Simulation summary

When the (010) surface plane of In₃AlGaN₂As₃ (#8) (5.8 Å film) is calculated with DFT-LDA, the VBM depth below vacuum is 5.13 eV.

When a sheet of Sb3AsP3I3 is calculated with DFT (PBE) (remark: doubtful), the VBM depth below vacuum is 5.40 eV.

When the (11-20) surface plane of In₂NP (#156) (3.8 Å film) is calculated with DFT (PBEsol), the VBM depth below vacuum is 5.40 eV.

We ran DFT (PBE) on the (11-20) surface plane of B₂NP (#160) (7.2 Å film) and found that its VBM depth below vacuum is 4.99 eV.